Task: estimate the ωB97M-V/SMD//B3LYP-D4 result for the second transition state in the aqueous oxidation of the Ge-Sn bond of GeF3-SnH3 (a cluster model of GeSn) by peracetic acid (3 further explicit waters, etchant at 1 mol/L, multistep oxidation; at this point: Sn-O forms, Ge-Sn breaks and H transfer).
Answer: Ge-Sn Wiberg bond order (bond to the leaving group) 0.14, intrinsic atomic orbital charge on the central Ge 1.03 e and intrinsic atomic orbital charge on the leaving Sn 1.02 e